Computed values

Ti6Al2O (No. 225) / r2SCAN meta-GGA / bulk over shear modulus 2.25 / longitudinal sound speed 7.18 km/s / transverse sound speed 3.79 km/s / mean sound speed 4.24 km/s / Debye temperature 512 K / minimum lattice thermal conductivity 1.4 W/(m K)
SrIr2GeSi (No. 107) / r2SCAN meta-GGA (remark: metallic, and in good metals electrons carry most of the heat) / bulk over shear modulus 1.32 / longitudinal sound speed 4.60 km/s / transverse sound speed 2.82 km/s / mean sound speed 3.11 km/s / Debye temperature 351 K / minimum lattice thermal conductivity 0.82 W/(m K)
Sc3Te2S2 (C2/m) / r2SCAN meta-GGA (remark: metallic, and in good metals electrons carry most of the heat) / bulk over shear modulus 1.63 / longitudinal sound speed 4.93 km/s / transverse sound speed 2.86 km/s / mean sound speed 3.18 km/s / Debye temperature 329 K / minimum lattice thermal conductivity 0.72 W/(m K)
Lu3Au3Sb4 (No. 220) / r2SCAN meta-GGA / bulk over shear modulus 2.18 / longitudinal sound speed 3.58 km/s / transverse sound speed 1.91 km/s / mean sound speed 2.13 km/s / Debye temperature 222 K / minimum lattice thermal conductivity 0.50 W/(m K)
TaO2 (No. 88) / r2SCAN meta-GGA / bulk over shear modulus 2.58 / longitudinal sound speed 6.31 km/s / transverse sound speed 3.19 km/s / mean sound speed 3.57 km/s / Debye temperature 469 K / minimum lattice thermal conductivity 1.4 W/(m K)
LaAgAl3 (No. 119) / r2SCAN meta-GGA (remark: metallic, and in good metals electrons carry most of the heat) / bulk over shear modulus 1.65 / longitudinal sound speed 5.26 km/s / transverse sound speed 3.05 km/s / mean sound speed 3.38 km/s / Debye temperature 364 K / minimum lattice thermal conductivity 0.83 W/(m K)
ordered SrTe0.75Se0.25 (No. 13) / r2SCAN+rVV10 / bulk over shear modulus 1.56 / longitudinal sound speed 3.88 km/s / transverse sound speed 2.28 km/s / mean sound speed 2.53 km/s / Debye temperature 229 K / minimum lattice thermal conductivity 0.44 W/(m K)
Eu(BH4)2 (No. 60) / r2SCAN meta-GGA / bulk over shear modulus 2.16 / longitudinal sound speed 3.55 km/s / transverse sound speed 1.90 km/s / mean sound speed 2.12 km/s / Debye temperature 297 K / minimum lattice thermal conductivity 0.91 W/(m K)
Sr3In4 (No. 71) / r2SCAN meta-GGA (remark: metallic, and in good metals electrons carry most of the heat) / bulk over shear modulus 1.40 / longitudinal sound speed 3.40 km/s / transverse sound speed 2.05 km/s / mean sound speed 2.27 km/s / Debye temperature 210 K / minimum lattice thermal conductivity 0.40 W/(m K)
Rh2Al8Si (No. 12) / r2SCAN meta-GGA (remark: metallic, and in good metals electrons carry most of the heat) / bulk over shear modulus 1.82 / longitudinal sound speed 6.98 km/s / transverse sound speed 3.93 km/s / mean sound speed 4.38 km/s / Debye temperature 526 K / minimum lattice thermal conductivity 1.3 W/(m K)
Sr4Ca3Rh2 (No. 12) / r2SCAN meta-GGA (remark: metallic, and in good metals electrons carry most of the heat) / bulk over shear modulus 2.49 / longitudinal sound speed 3.12 km/s / transverse sound speed 1.60 km/s / mean sound speed 1.79 km/s / Debye temperature 160 K / minimum lattice thermal conductivity 0.32 W/(m K)
LuCuB5O10 (Ibam) / r2SCAN meta-GGA / bulk over shear modulus 2.17 / longitudinal sound speed 7.02 km/s / transverse sound speed 3.75 km/s / mean sound speed 4.19 km/s / Debye temperature 585 K / minimum lattice thermal conductivity 1.8 W/(m K)
ScMnSb2 (P4/nmm) / r2SCAN meta-GGA (remark: metallic, and in good metals electrons carry most of the heat) / bulk over shear modulus 1.75 / longitudinal sound speed 4.34 km/s / transverse sound speed 2.47 km/s / mean sound speed 2.75 km/s / Debye temperature 290 K / minimum lattice thermal conductivity 0.65 W/(m K)
Na3GaSe3 (No. 14) / r2SCAN+rVV10 / bulk over shear modulus 2.46 / longitudinal sound speed 3.28 km/s / transverse sound speed 1.69 km/s / mean sound speed 1.89 km/s / Debye temperature 193 K / minimum lattice thermal conductivity 0.44 W/(m K)
MgAlO(PO4) (P21/c) / r2SCAN meta-GGA / bulk over shear modulus 1.93 / longitudinal sound speed 7.50 km/s / transverse sound speed 4.15 km/s / mean sound speed 4.62 km/s / Debye temperature 594 K / minimum lattice thermal conductivity 1.6 W/(m K)
Sr2Pb3O8 (C2/m) / r2SCAN meta-GGA / bulk over shear modulus 2.72 / longitudinal sound speed 4.42 km/s / transverse sound speed 2.19 km/s / mean sound speed 2.46 km/s / Debye temperature 288 K / minimum lattice thermal conductivity 0.76 W/(m K)